First-principles data

We ran mBJ on YScInN3 (P3m1) (remark: doubtful) and found that its hole mass (harmonic mean over directions) is 0.496 m_e.

When GeSiO4 (I-4) is calculated with PBE (remark: doubtful), the hole mass (harmonic mean over directions) is 6.387 m_e.

We ran PBE on cubic cadmium fluoride and found that its hole mass (harmonic mean over directions) is 2.765 m_e.

We ran PBE on Al2PAs (P-4m2) (biaxial ε∥ = +2%, (001) plane) and found that its hole mass (harmonic mean over directions) is 0.268 m_e, its energy relative to the unstrained cell is 6.328 meV/atom and its mean in-plane stress, positive in tension is 2.235 GPa.

When C (Fd-3m) is calculated with LDA, the hole mass (harmonic mean over directions) is 0.344 m_e. Experimentally, C (Fd-3m) has a hole mass of 1.1 m_e (diamond, single crystal, 1e+16 carriers per cm³, 300 K, type IIb, p-type, optical).

We ran PBE on BaAlGeH (P3m1) (biaxial ε∥ = -1%, (0001) plane) (remark: doubtful) and found that its hole mass (harmonic mean over directions) is 0.491 m_e.

When AlBAs2 (P-4m2) (biaxial ε∥ = -1%, (001) plane) is calculated with PBEsol, the hole mass (harmonic mean over directions) is 0.219 m_e, the shear modulus (Hill average) is 62.52 GPa, the Young's modulus (Hill average) is 155.4 GPa, the elastic constant C11 is 198.2 GPa and the elastic constant C12 is 28.55 GPa.

When BN (F-43m) (+2.4% uniaxial strain along [110], other dimensions held) is calculated with non-SCC DFTB (tight binding), the hole mass (harmonic mean over directions) is 0.628 m_e, the energy relative to the unstrained cell is 7.041 meV/atom and the uniaxial stress, positive in tension is 14.20 GPa.

When CdZnS2 (P-4m2) is calculated with LDA, the hole mass (harmonic mean over directions) is 0.305 m_e.

We ran PBEsol on CsInSe2 (I4/mcm) and found that its hole mass (harmonic mean over directions) is 0.547 m_e, its shear modulus (Hill average) is 11.38 GPa, its Young's modulus (Hill average) is 28.89 GPa, its elastic constant C11 is 35.81 GPa and its elastic constant C12 is 9.63 GPa.

We ran PBEsol+SOC on YAlN2 (P3m1) (biaxial ε∥ = -1.5%, (0001) plane) and found that its hole mass (harmonic mean over directions) is 1.327 m_e.

We ran PBEsol on alpha-LiFeO2-type lithium indium oxide (+2% (001) biaxial strain, out-of-plane dimension fixed) (remark: doubtful) and found that its hole mass (harmonic mean over directions) is 1.484 m_e.